DFT results

We ran DFT-LDA on HRhS2 in Pmn21 and found that its hole conductivity effective mass (directional harmonic mean) is 0.804 mₑ.
We ran vdW-DF-C09 on In3VO4 in No. 44 and found that its hole conductivity effective mass (directional harmonic mean) is 0.404 mₑ.
We ran rSCAN on ordered Mg0.2Cd0.8S in No. 119 and found that its hole conductivity effective mass (directional harmonic mean) is 0.461 mₑ.
We ran TASK on TiMnPtAl in No. 216 and found that its hole conductivity effective mass (directional harmonic mean) is 0.459 mₑ.
When boron subphosphide in No. 166 is calculated with r2SCAN meta-GGA (remark: doubtful), the hole conductivity effective mass (directional harmonic mean) is 0.661 mₑ.
We ran MS2 on an atomically thin sheet of Nb2Mo2O11 in No. 166 (number of layers: 2) (remark: doubtful) and found that its hole conductivity effective mass (directional harmonic mean) is 1.512 mₑ.
We ran DFT-LDA on an atomically thin sheet of WMo2Se4Te2 in No. 8 (number of layers: 2) and found that its hole conductivity effective mass (directional harmonic mean) is 1.508 mₑ.
We ran DFT-LDA on CdGa2HfO6 in P-3m1 (remark: doubtful) and found that its hole conductivity effective mass (directional harmonic mean) is 1.668 mₑ.